formula	symmetry	case	method	remark	result
ZnPt₄Hf₂Mg(101̄0)	#166	t_film = 3.9 Å	r2SCAN meta-GGA	-	mean distance to the nearest neighbour 2.617 Å; distance between the film's outermost nuclei 3.439 Å; shortest distance between two atoms 2.474 Å
Mo₈WTa₃(001)	#71	t_film = 14.3 Å	r2SCAN meta-GGA	-	mean distance to the nearest neighbour 2.662 Å; distance between the film's outermost nuclei 12.80 Å; shortest distance between two atoms 2.439 Å
Nb₃Hf₂C₂N₃(100)	#12	t_film = 18.4 Å	r2SCAN meta-GGA	-	mean distance to the nearest neighbour 2.141 Å; distance between the film's outermost nuclei 17.20 Å; shortest distance between two atoms 1.957 Å
PoSe₃(001)	#229	t_film = 11.7 Å	r2SCAN meta-GGA	doubtful: the k-mesh, or the interpolation on it, may be too coarse	mean distance to the nearest neighbour 2.825 Å; distance between the film's outermost nuclei 9.680 Å; shortest distance between two atoms 2.583 Å
SnCs₂Cl₂At₂(100)	#139	t_film = 11.1 Å	HSE06 hybrid DFT	-	mean distance to the nearest neighbour 3.090 Å; distance between the film's outermost nuclei 9.026 Å; shortest distance between two atoms 2.578 Å
GaZn₃Pt₄(100)	#139	t_film = 6.0 Å	r2SCAN meta-GGA	-	mean distance to the nearest neighbour 2.598 Å; distance between the film's outermost nuclei 4.645 Å; shortest distance between two atoms 2.515 Å
Y2BiTe	R-3m	(11-20) surface, 10.9 Å film	r2SCAN meta-GGA	-	mean distance to the nearest neighbour 3.051 Å; distance between the film's outermost nuclei 9.352 Å; shortest distance between two atoms 2.947 Å
orthorhombic SnAg₃(100)	-	t_film = 9.6 Å	r2SCAN meta-GGA	-	mean distance to the nearest neighbour 2.931 Å; distance between the film's outermost nuclei 7.363 Å; shortest distance between two atoms 2.904 Å
Nb2MoGe6	C222	(001) surface, 6.7 Å film	r2SCAN meta-GGA	-	mean distance to the nearest neighbour 2.616 Å; distance between the film's outermost nuclei 4.688 Å; shortest distance between two atoms 2.586 Å
MnGeS₄	#12	nanosheet, 1L nanosheet	r2SCAN+rVV10	-	mean distance to the nearest neighbour 2.355 Å; height between the outermost atoms 2.704 Å; lattice constant a 3.373 Å; lattice constant b 5.886 Å
Rb4SeTe	R-3m	(11-20) surface, 11.6 Å film	HSE06 hybrid DFT	-	mean distance to the nearest neighbour 3.458 Å; distance between the film's outermost nuclei 8.911 Å; shortest distance between two atoms 3.381 Å
NiTi₃	-	(001)-cut slab, thickness ≈ 8 Å, Fe substituted for the outermost Ni	GGA-PBEsol	-	mean distance to the nearest neighbour 2.411 Å; height between the outermost atoms 6.095 Å; distance from a replaced site to the nearest atom of the rest of the film 2.253 Å
GaInPd₂(112̄0)	#194	t_film = 8.3 Å	r2SCAN meta-GGA	-	mean distance to the nearest neighbour 2.563 Å; distance between the film's outermost nuclei 6.344 Å; shortest distance between two atoms 2.486 Å
Ni₅Mo(101̄0)	#189	t_film = 15.1 Å	r2SCAN meta-GGA	-	mean distance to the nearest neighbour 2.450 Å; distance between the film's outermost nuclei 13.78 Å; shortest distance between two atoms 2.387 Å
Nb₂CP MAX phase(112̄0)	-	t_film = 4.9 Å	r2SCAN meta-GGA	-	mean distance to the nearest neighbour 2.238 Å; distance between the film's outermost nuclei 3.833 Å; shortest distance between two atoms 2.134 Å
PdRa₂O₃(001)	#71	t_film = 20.2 Å	HSE06 hybrid DFT	-	mean distance to the nearest neighbour 2.292 Å; distance between the film's outermost nuclei 17.65 Å; shortest distance between two atoms 2.027 Å
Ga₃Co₂La₃(010)	#12	t_film = 4.4 Å	r2SCAN meta-GGA	-	mean distance to the nearest neighbour 2.393 Å; distance between the film's outermost nuclei 3.269 Å; shortest distance between two atoms 2.189 Å
InPt₂SrSb(010)	#11	t_film = 4.5 Å	r2SCAN meta-GGA	-	mean distance to the nearest neighbour 2.709 Å; distance between the film's outermost nuclei 2.926 Å; shortest distance between two atoms 2.606 Å
NiRuSrSi₂(100)	#119	t_film = 4.0 Å	r2SCAN meta-GGA	-	mean distance to the nearest neighbour 2.407 Å; distance between the film's outermost nuclei 2.260 Å; shortest distance between two atoms 2.208 Å
Sn₂Pd₁₃(100)	#2	t_film = 9.0 Å	r2SCAN meta-GGA	-	mean distance to the nearest neighbour 2.697 Å; distance between the film's outermost nuclei 7.915 Å; shortest distance between two atoms 2.612 Å
Sn₂Au₂CaSr(112̄0)	#164	t_film = 9.6 Å	GGA-PBEsol	-	mean distance to the nearest neighbour 2.879 Å; distance between the film's outermost nuclei 7.658 Å; shortest distance between two atoms 2.696 Å
anti-Ruddlesden-Popper Na₄OI₂(100)	-	t_film = 4.6 Å	HSE06 hybrid DFT	-	mean distance to the nearest neighbour 2.511 Å; distance between the film's outermost nuclei 3.005 Å; shortest distance between two atoms 2.209 Å
Cu₂Co(001)	#139	t_film = 11.0 Å	GGA-PBEsol	-	mean distance to the nearest neighbour 2.452 Å; distance between the film's outermost nuclei 9.048 Å; shortest distance between two atoms 2.452 Å
NiSc₅Mg₄(101)	#123	t_film = 12.6 Å	r2SCAN meta-GGA	-	mean distance to the nearest neighbour 2.931 Å; distance between the film's outermost nuclei 12.30 Å; shortest distance between two atoms 2.434 Å